We ran ωB97M-V/C-PCM//B3LYP-D4 with no outer waters and a literature proton hydration energy on the ionization equilibrium [Cu(C6H5N3)(H2O)2]⁺ ⇌ H⁺ + [Cu(C6H4N3)(H2O)] + H2O in aqueous media (ligand, in any protonation state: benzotriazole) (remark: the same calculation in ωB97M-V/SMD missed its lab check) and found that its acid ionization constant (pK_a) at 25 °C is 4.4.

When solid As4O6 (SMILES O1[As]2O[As]3O[As]1O[As](O2)O3) (molecular crystal, space group Fd-3m, 2 formula units per primitive cell) is calculated with rev-vdW-DF2, the average arsenic–oxygen bond length is 1.835 angstrom, the closest approach of arsenic and oxygen atoms in different molecules is 2.96 angstrom, the shortest O···O contact between neighboring molecules is 2.96 angstrom and the shortest As···As contact between neighboring molecules is 3.91 angstrom.

When polar orthorhombic (Pca21) HfO2 with Bi on 12.5% of the cation sites and compensating vacancies on 3.12% of the O sites (stress-free, one quasi-random Hf28Bi4O62 cell) is calculated with r2SCAN (remark: not checked against measurements), the average ion-clamped dielectric constant ε_∞ is 4.88.

We ran r²SCAN + spin-orbit coupling on RbCu4S3 (space group P4/mmm, #123) (r2SCAN structure) and found that its resistivity–mean free path product for transport along a, constant-λ approximation is 22.0 ×10⁻¹⁶ Ω m², its c-axis ρ₀λ figure of merit in the constant-mean-free-path approximation is 120 ×10⁻¹⁶ Ω m² and its ρ_0λ from the directionally averaged conductivity in the constant-mean-free-path approximation is 30.2 ×10⁻¹⁶ Ω m².

We ran r²SCAN+rVV10 on bis(dimethylamino)dimethylsilane adsorbed on Ru (0001), bare (1.01 nm² cell) and found that its supercell dipole moment change due to adsorption, positive when the positive end points to the vacuum is 1.15 e Å, its Φ(with adsorbate) − Φ(without adsorbate) is -2.09 eV, its ZPE correction to the adsorption energy is 0.02 eV and its harmonic-limit adsorption entropy at 250 °C, 1 bar is -239 J/(mol K).

We ran transition-state theory on rev-vdW-DF2//r²SCAN+rVV10 on the reaction C2H3O2* + H* → AcOH at a full inhibitor layer of acetic acid (bound by AcOH + OH* → C2H3O2* + H2O; 3.4 per nm²) on amorphous WO3 with 4.1 OH/nm² (model of the native oxide on W) (1.46 nm² cell) (remark: r2SCAN+rVV10 missed its lab check on layers' densities and losses; one patch of a glass that a learned potential made) and found that its activation energy from the local Arrhenius slope for gaseous product desorption at 250 °C is 0.56 eV and its log10 of the first-order rate constant for desorption of the gaseous product in s⁻¹ at 250 °C is 12.9.

We ran HSE06 on a pair made of a substitutional nitrogen atom and an oxygen interstitial defect in silicon (charge 0, spin 1/2, about C1 symmetry, nucleus: Si with 4 Si at 2.35 to 2.36 Å, 3.73 Å from the atom with the most spin) (remark: the isotropic part lacks core polarization) and found that its isotropic ²⁹Si hyperfine parameter A_iso is -33.4 MHz and its A_dip(²⁹Si) (A∥ = A_iso + 2A_dip) is -3.92 MHz.

When gaseous Te(vinyl)2 (name: divinyltellurium) is calculated with ωB97M-V//ωB97X-D3(BJ), the change in cation energy upon geometry optimization from the neutral structure is -0.14 eV.

When an O vacancy in a stack of orthorhombic Hf0.5Zr0.5O2 between W(001) electrodes with 6.0 more O per nm² (1.4 Å from the electrode's outer plane at interface 2, at a site bonded to 1 Hf + 2 W, 7.5×10¹³ per cm²) is calculated with PBEsol (remark: one site in one model; the defect moves or rebonds away from this site; includes another atom's leaving its site), the Bader charge transfer from defect to electrode, in electrons gained by the electrode is 0.80.

We ran B2GP-PLYP-D3(BJ)//ωB97X-D3(BJ) on the gas-phase dissociative ionization e⁻ + IrCp(C4H6) → IrCp + 1,3-C4H6⁺ + 2 e⁻ (ligand: butadiene) (remark: not checked against measurements) and found that its thermodynamic energy threshold E_thr at 0 K is 13.82 eV.

When the surface step NiCl* + H* → Ni* + HCl* on the Ni(111) surface is calculated with rev-vdW-DF2 (remark: this method puts whole depositions too far uphill), the energy change of the surface reaction, each species adsorbed on its own is 1.70 eV.

When SiClF3_ad → SiF3_ad + Cl_ad on TiSi2(021) (C49 phase, Si termination, axes b > c > a) is calculated with optB88-vdW//rev-vdW-DF2 (remark: not checked against measurements), the energy change of the surface reaction, each species adsorbed on its own is -1.03 eV.

When an As dangling bond (backed by one Al, one Ga and one In) with added OH near the interface of Al2O3 on As-terminated In0.5Ga0.5As(001) (0.8 Å into the In0.5Ga0.5As from interface 2, the lower As-terminated (001) face of In0.5Ga0.5As against Al2O3) is calculated with HSE06 (remark: one site in one model; a lower structure may be missing; the passivant doesn't stay bonded at the defect; the defect moves or rebonds away from this site; this method missed its lab check), the Fermi level position above the In0.5Ga0.5As VBM where the stable charge state changes between -1 and -2 is 0.41 eV.

We ran HISS on an In dangling bond (backed by two P and one O) with added H near the interface of Al2O3 on In-terminated InP(001) (0.4 Å into the InP from interface 1, the upper cation-terminated (001) face of InP against Al2O3) (remark: one site in one model; a lower structure may be missing; not checked against measurements) and found that its detachment energy of hydrogen as a free atom, with the charge state staying at 0 is 2.85 eV and its hydrogen binding energy referenced to the isolated atom in the n-type limit (Fermi energy at the CBM of InP, positive if favorable) is 2.85 eV.

We ran ωB97M-V//r²SCAN+rVV10 on atomic Cl adsorbed on AlN(10-10), with one OH on each top Al and one H on each top N (coverage 1.08 per nm²) (remark: not checked against measurements; the surface is metastable, as it has a lower form) and found that its adsorption energy (negative if bound) is -0.52 eV and its adsorption energy using one-half the total energy of free Cl2 as the zero is 0.73 eV.

We ran RPBE on F at the coincidence-lattice interface between Rh(111) and Si-terminated 3C-SiC(111) (one solute atom per 0.75 nm², matched at 4:3 surface cells, rotated by 30°, SiC strained by 0.7% and 0.7%) (remark: the same calculation in r2SCAN missed its lab check; an idealized interface, with no sites tried inside the SiC; the conductor would break within itself first) and found that its Δ(2γ_int) per solute atom in the Rice-Wang model, solute on the Rh fracture surface (negative = embrittling) is -1.43 eV.

We ran r²SCAN + Boltzmann transport with a constant relaxation time on β-zirconium monosilicide (space group Cmcm, #63) (r2SCAN structure, axes c < a < b) (remark: this method missed its lab check on Hall coefficients for a constant mean free path; a component's sign depends on the scattering that is assumed) and found that its ordinary R_H at 295 K (H ∥ a, low-field limit, negative if electron-like) is -10.5 ×10⁻¹⁰ m³/C, its ordinary R_H at 295 K (H ∥ b, low-field limit, negative if electron-like) is -2.04 ×10⁻¹⁰ m³/C, its ordinary Hall coefficient R_0 in the low-field limit (T = 295 K, H ∥ c, negative for electrons) is -20.7 ×10⁻¹⁰ m³/C and its ordinary Hall coefficient R_0 in the weak-field limit at 295 K, averaged over directions (negative for electron-like carriers) is -11.1 ×10⁻¹⁰ m³/C.

We ran B3LYP-D4/C-PCM on TS2 for Si–N bond cleavage in Si(NH2)F2–NHSiH3 (silicon nitride cluster model) by HF2⁻ in water (3 further explicit waters, etchant at 1 mol/L, associative path; at this point: 2 H transfers) and found that its length of the Si–N bond to the leaving group is 1.813 angstrom and its magnitude of the imaginary frequency ν‡ is 1002 cm^-1.

When the aqueous cleavage of the Si-N bond of Si(NH2)3-NHSiH3 (a cluster model of silicon nitride) by water (helped by F⁻) (3 further explicit waters, etchant at 1 mol/L, associative path) is calculated with ωB97M-V/SMD//B3LYP-D4 (remark: this method missed its lab check), the complexation free energy at 25 °C (reactant complex minus separated reactants) is 22.9 kJ mol⁻¹, the relative Gibbs free energy of TS1 (Si-O bond forming and 2 H transfers, 25 °C, separated reactants set to zero) is 89.0 kJ mol⁻¹, the ΔG of the first intermediate (adduct) vs. separated reactants at 25 °C is 19.6 kJ mol⁻¹, the TS2 free energy referenced to the free reactants (H-transfer step, T = 25 °C) is 57.5 kJ mol⁻¹, the G_rel of intermediate 2 (adduct, 25 °C, reference: reactants at infinite separation) is 55.5 kJ mol⁻¹ and the relative Gibbs energy of intermediate 3 (adduct, 25 °C, separated reactants = 0) is 46.5 kJ mol⁻¹.

We ran r2SCAN on an In atom (bonded to 5 O and 1 H; to 6 O without the defect; 1.94 Å from the defect) at an O vacancy holding one H (charge +1; as H on metal; the missing O was bonded to 3 In and 1 Ga; nearest metals In at 2.1 Å, Ga at 2.1 Å, In at 2.4 Å, In at 2.6 Å and In at 3.3 Å) in amorphous In-Ga oxide (In:Ga = 2:1) (remark: not checked against measurements; a learned potential made the glass; without the cell's charged background, about 0.2 eV higher per unit of positive charge; with the core hole its sign may differ) and found that its ΔE_B(In 1s, initial state) with respect to the pristine-film In average is 0.20 eV and its initial-state In 1s core-level shift (CLS) from the same atom's binding energy in the pristine structure is 0.46 eV.

We ran B2GP-PLYP-D3(BJ)//ωB97X-D3(BJ) on gaseous CoCp(NH3) (name: ammine(cyclopentadienyl)cobalt) (remark: not checked against measurements; a structure keeps a stray imaginary mode; the ion is at best metastable; a dipole-bound anion wouldn't show in this basis) and found that its adiabatic EA (anion relaxes to weakly associated fragments) is -0.52 eV.

When polar orthorhombic (Pca21) Hf0.5Zr0.5O2 with Al on 6.25% of the cation sites and compensating vacancies on 1.56% of the O sites ((111) film at -2% biaxial strain, one quasi-random Hf15Zr15Al2O63 cell, lowest unconstrained path found for polarization reversal in 32 formula units) is calculated with r²SCAN+rVV10 (remark: not checked against measurements; the polar phase is strongly distorted), the switching barrier E_b is 43.2 meV per formula unit.

We ran r²SCAN+rVV10//rev-vdW-DF2 on Co(CO)2(NO) adsorbed on Co/Si-terminated CoSi2(110) (remark: the same calculation in rev-vdW-DF2 missed its lab check) and found that its formation energy w.r.t. Co(s) + CH4(g) + H2O(g) + NH3(g) + H2(g) is 5.45 eV.

When perovskite (BaTiO3)_8 containing 4 substitutional Hf at Ti positions (one quasi-random cell, stress-free, space group Cc, pseudocubic axes a ≤ b ≤ c) is calculated with PBEsol (remark: the same calculation in r2SCAN+rVV10 missed its lab check; the cell is polar, so this may be a frozen ferroelectric's response), the soft-mode wavenumber along a is 99 cm^-1, the soft-mode wavenumber along b is 144 cm^-1, the polar soft-mode frequency ω_SM along c is 144 cm^-1, the fractional soft-mode contribution to ε_ion along a is 0.22, the soft-mode fraction of the ionic dielectric constant along b is 0.21 and the fraction of the c-axis ionic permittivity due to the soft mode is 0.21.